Computed values

r2SCAN+U+rVV10 and HSE06 gives Mn₂VO₉ (P2₁) a centre of the most intense infrared absorption band of 740 cm-1, a band strength A of the most intense IR absorption of 3019 km/mol, a summed IR intensity ΣI_IR of 12093 km/mol and an ω_LO,max of 1084 cm-1.